SnGe3C2 (Cm)
functional: SevenNet-0 (machine-learned potential)
remark: doubtful: it relaxed to a cell whose proportions differ from the given one's by over 8%
arithmetic mean of the Voigt and Reuss shear moduli: 12.05 GPa
polycrystalline Young's modulus (Hill): 32.84 GPa
polycrystalline Poisson's ratio ν (Hill average): 0.363
longitudinal sound velocity v$_l$ (polycrystalline): 3.139 km/s
transverse wave speed c$_T$ in a polycrystalline solid: 1.455 km/s
Debye temperature from elastic constants: 187.8 K

orthorhombic SrAgGa$_3$ (#42)
functional: r2SCAN
a-axis length: 6.145 Å
unit-cell parameter b: 6.161 Å
c: 11.26 Å
mass density: 6.304 g cm⁻³
nearest-neighbor distance averaged over all atoms: 2.767 Å
mean Sr–neighbor distance (16 nearest neighbors): 3.450 Å